Calculated properties

the aqueous cleavage of the Si-C bond of Si(OSiH3)2(OH)-CH3 (a cluster model of a low-k organosilicate) by NH2O⁻, 3 further explicit waters, etchant at 1 mol/L, associative path by PBE0-D3(BJ)/SMD//B3LYP-D4 (remark: this method missed its lab check) -> Gibbs energy of the reactant complex relative to the separated reactants (25 °C) -17.9 kJ/mol, Gibbs energy of the first transition state relative to the separated reactants (2 Si-O bonds form and H transfer, 25 °C) 117.0 kJ/mol, Gibbs energy of the intermediate relative to the separated reactants (adduct, 25 °C) 78.0 kJ/mol, Gibbs energy of the second transition state relative to the separated reactants (Si-C breaks and H transfer, 25 °C) 133.9 kJ/mol, Gibbs energy of the product complex relative to the separated reactants (25 °C) -84.1 kJ/mol
the aqueous cleavage of the Si-Si bond of SiH3-SiH3 (a cluster model of silicon) by HF2⁻, 1 further explicit water, etchant at 1 mol/L, associative path by ωB97M-V/C-PCM//B3LYP-D4 (remark: this method missed its lab check; with so few waters the separated reactants lie too high, so the etchant seems too reactive) -> Gibbs energy of the reactant complex relative to the separated reactants (25 °C) 34.3 kJ/mol, Gibbs energy of the intermediate relative to the separated reactants (adduct, 25 °C) 59.0 kJ/mol, Gibbs energy of the second transition state relative to the separated reactants (Si-Si breaks and 2 H transfers, 25 °C) 94.0 kJ/mol, Gibbs energy of the product complex relative to the separated reactants (25 °C) -82.1 kJ/mol